Computed values

the lithium strontium germanide LiSr$_2$Ge$_3$ (space group Pnnm, No. 58) was studied in r²SCAN, where its formation energy equals -0.65 eV/atom. Within r2SCAN+rVV10, AgCuCdSiSe4 (space group I-4) is found to have a formation energy of -0.44 eV/atom. Nb5In2 (space group I4/mmm) was studied in r²SCAN, where its formation energy equals 0.04 eV/atom. Within r²SCAN, Sc2Nb3Ge3 (space group Amm2) is found to have a formation energy of -0.70 eV/atom. Within r²SCAN, the lutetium bismuth molybdenum oxide Lu$_{16}$Bi$_{15}$MoO$_{48}$ (space group R3, No. 146) is found to have a formation energy of -2.53 eV/atom. ordered ZnSnSb$_{0.5}$P$_{1.5}$ (space group C2, No. 5) was studied in r2SCAN+rVV10, where its formation energy equals -0.19 eV/atom. Within r²SCAN, the lanthanum iridium germanide La$_2$IrGe$_2$ (space group C2/m, No. 12) is found to have a formation energy of -0.95 eV/atom. Within r2SCAN+rVV10, the barium silver hafnium selenide Ba$_2$Ag$_2$HfSe$_5$ (space group C2/m, No. 12) is found to have a formation energy of -1.46 eV/atom.